DFT results

According to r²SCAN, zirconium silicide (Zr5Si4) (space group P63/mcm) has a unit-cell edge length a of 8.224 Å and a lattice constant c of 5.648 Å.
At the PET-OMat-S (machine-learned potential) level, HfTiMn2Cu8Ga4 (space group I4/mmm) shows an incompressibility of 124 GPa.
According to HSE06, substitutional vanadium on the Al site in aluminum antimonide (AlSb) (sublattice concentration 1/16) has a computed widest DOS gap near the Fermi level EF of 1.386 eV, a computed energy separation between the highest filled and lowest empty states of 1.386 eV, a total spin moment per cell of 2 Bohr magnetons and a largest on-site spin moment of 2.250 Bohr magnetons. Experiment gives undoped AlSb (sphalerite, F-43m) a band gap of 1.6 eV (298 K).
According to mBEEF, Sc8As3Se4 (space group C2/m) has an electronic density of states near the Fermi level (within about 0.4 eV) of 0.469 states/eV per atom.